Computed values

* alpha-Mg2V2O7: r2SCAN meta-GGA E(VB) − E(VB−1) 0.00 eV
* Br6 Cs2 Ga1 V1 (space group Fm-3m, No. 225): r2SCAN+U+rVV10 conduction-band effective mass 29.00 m0
* Bi2 Pd3 Sr2 (space group C2/m, No. 12): r2SCAN+rVV10 dNN(Pd–Bi) 2.78 Å, shortest Pd–Pd distance 2.80 Å, dNN(Sr–Pd) 3.18 Å
* Ir1 Pt1 Sc2 (space group P4/mmm, No. 123): r2SCAN meta-GGA elastic stiffness constant C11 226 GPa, elastic stiffness constant C12 122 GPa, elastic stiffness constant C13 143 GPa, elastic stiffness constant C33 218 GPa, elastic stiffness constant C44 70.5 GPa, elastic stiffness constant C66 64.0 GPa
* Ag4Zn (space group I4/mmm): r2SCAN meta-GGA ε1 at 633 nm -21, Im(ε) at 633 nm 3.5
* Cr2Te4O11 (space group P21/c): r2SCAN+U average Bader volume of Cr 7.7 Å^3, average Bader volume of Te 20.1 Å^3, average Bader volume of O 14.7 Å^3
* Ba1 La2 O4 (space group Cmcm, No. 63): r2SCAN meta-GGA elastic stiffness constant C11 189 GPa, elastic stiffness constant C12 62.6 GPa, elastic stiffness constant C13 52.4 GPa, elastic stiffness constant C22 167 GPa, elastic stiffness constant C23 82.2 GPa, elastic stiffness constant C33 142 GPa
* C5H5O2N3 (space group P21/m, No. 11): r2SCAN+rVV10 shifted to the HSE06 gap refractive index at 589 nm nearly normal to the bc plane 1.54, n at 589 nm along the indicatrix axis 6° from the crystallographic c axis 1.73, n (E ∥ b, λ = 589 nm) 1.91